DFT results

Crystal, Symmetry, Method, Density [g/cc], E_hull (compound itself excluded from the hull) [meV atom⁻¹], Crystal binding energy relative to isolated atoms [eV atom⁻¹]
HgCd4Te5, R3m, r2SCAN+rVV10, 6.18, 2, 2.30